Calculated properties

At the r2SCAN+rVV10 level, CrSCl (P3m1) shows a maximum atom-resolved spin moment of 2.915 μ_B and an orbital magnetic moment μ_L of the most magnetic species of -0.013 μ_B. According to r2SCAN+SOC, W substituting for Nb (12-fold site) in Nb5Se4 (I4/m) (1 in 15) (remark: doubtful: it includes the strain energy of another functional's geometry) has an energy of substitution of 1.3 eV.